Calculated properties

| crystal | space group | theory | result |
|---|---|---|---|
| AgPtF6 | C2/c | r2SCAN | modulus of elasticity in shear 11.3 GPa; tensile modulus 31.1 GPa; ν 0.37; density 6.41 g/cm3; B 39.9 GPa; universal anisotropy 4.3 |
| Cs5NpO5 | C2/m | r²SCAN+U | net magnetization 0.00 μB/atom |